When MnReAl10 (Imm2, orthorhombic) is calculated with r2SCAN, the largest normal-mode wavenumber at the simulation cell's Brillouin-zone center is 450.8 cm-1 and the MnAl5–ReAl5 mixing energy (P-62m endmembers as reference) is 4.270 meV/atom. We ran PBEsol on BiSb (R3m) and found that its largest normal-mode wavenumber at the simulation cell's Brillouin-zone center is 121.7 cm-1 and its mixing enthalpy (reference states: Bi and Sb, both in space group R-3m) is -3.952 meV/atom. When Pd3Se2 (R32, rhombohedral) is calculated with PET-OMat-S (machine-learned potential), the largest normal-mode wavenumber at the simulation cell's Brillouin-zone center is 202.0 cm-1. We ran r2SCAN on Ba3SrCl4Br4 (I4mm, tetragonal) and found that its largest normal-mode wavenumber at the simulation cell's Brillouin-zone center is 173.9 cm-1 and its SrClBr–BaClBr mixing energy (P4/nmm endmembers as reference) is 4.635 meV/atom. When Ba3CaFeRuO9 (P3m1, trigonal) is calculated with r2SCAN, the largest normal-mode wavenumber at the simulation cell's Brillouin-zone center is 764.9 cm-1 and the largest atomic spin magnetic moment is 2.385 μB. We ran PET-OMat-S (machine-learned potential) on Cd3HgTl4Cl4 (I-42m, tetragonal) and found that its largest normal-mode wavenumber at the simulation cell's Brillouin-zone center is 99.47 cm-1 and its HgTlCl–CdTlCl mixing energy (P4/nmm endmembers as reference) is -1.549 meV/atom. We ran r2SCAN on zinc-blende GeC and found that its largest normal-mode wavenumber at the simulation cell's Brillouin-zone center is 762.4 cm-1 and its mixing enthalpy (reference states: Ge and C, both in space group Fd-3m) is 312.0 meV/atom. We ran SG4 on RbBr2 (C2/m, monoclinic) and found that its largest normal-mode wavenumber at the simulation cell's Brillouin-zone center is 215.3 cm-1. When YScNb2O8 (I-4, tetragonal) is calculated with MACE-MPA-0 (machine-learned potential), the largest normal-mode wavenumber at the simulation cell's Brillouin-zone center is 763.4 cm-1. When CsRbC2N2 (Pmm2, orthorhombic) is calculated with MACE-MPA-0 (machine-learned potential), the largest normal-mode wavenumber at the simulation cell's Brillouin-zone center is 2118 cm-1. We ran rVV10 on RuAlCl6 (R-3m, rhombohedral) (-2% uniaxial strain along [0001]) (remark: not the ground state; doubtful: the run may have ended in a false, metastable or unconverged electronic or spin state) and found that its largest normal-mode wavenumber at the simulation cell's Brillouin-zone center is 382.1 cm-1. When Sr2CdSb2 (Cmc21) is calculated with r2SCAN, the largest normal-mode wavenumber at the simulation cell's Brillouin-zone center is 152.9 cm-1.